formula	symmetry	system	theory	remark	result
BaB2S3O13	Pnma	-	DFT (r2SCAN)	-	strongest infrared line 1039 cm-1; strongest infrared line's intensity 2880 km/mol; total infrared intensity 14250 km/mol; highest polar longitudinal frequency 1380 cm-1
SrBiMnFeO6	R3	-	r2SCAN+U	-	energy above hull 8 meV/atom; density 7.15 g/cm³; formation energy with spin-orbit coupling -1.989 eV/atom
InLaSr2Te4	P2/m	-	r2SCAN and r2SCAN+rVV10	-	highest polar longitudinal frequency 163 cm-1
AuPO4	C2/c	n-type carriers	HSE06 + SOC	-	Seebeck coefficient at 300 K (doping 1e+18 per cm³) -687 μV/K; Seebeck coefficient at 300 K (doping 1e+19 per cm³) -489 μV/K; Seebeck coefficient at 300 K (doping 1e+20 per cm³) -293 μV/K; Seebeck coefficient at 300 K (doping 1e+21 per cm³) -120 μV/K
ThGeSe	I4/mmm	electrons	r2SCAN + SOC	The undoped crystal's own electrons and holes change the coefficient by 10 μV/K or more up to 10²¹ per cm³ at 300 K, up to 10²¹ at 600 K and up to 10²¹ at 900 K, and the second set's often at heavier doping and lower temperature too. Those values, of which some even have their sign reversed, hang on the overlap, and on giving electrons and holes the same relaxation time. r2SCAN can close a real gap	Seebeck coefficient at 600 K (doping 1e+18 per cm³) 56 μV/K; Seebeck coefficient at 600 K (doping 1e+19 per cm³) 56 μV/K; Seebeck coefficient at 600 K (doping 1e+20 per cm³) 53 μV/K; Seebeck coefficient at 600 K (doping 1e+21 per cm³) -48 μV/K
CoYBa2O5	P21/c	-	r2SCAN+U and HSE06	-	strongest infrared line 607 cm-1; strongest infrared line's intensity 1078 km/mol; total infrared intensity 7734 km/mol; highest polar longitudinal frequency 708 cm-1
Li2SeO4·H2O	P21	holes	r2SCAN + SOC	The holes are so heavy that they may hop rather than move in bands, which the calculation assumes	Seebeck coefficient at 900 K (doping 1e+18 per cm³) 914 μV/K; Seebeck coefficient at 900 K (doping 1e+19 per cm³) 716 μV/K; Seebeck coefficient at 900 K (doping 1e+20 per cm³) 518 μV/K; Seebeck coefficient at 900 K (doping 1e+21 per cm³) 320 μV/K
InTe	P-6m2	-	r2SCAN and r2SCAN+rVV10	-	refractive indices for light polarised (across c) 2.960; refractive indices for light polarised (along c) 2.851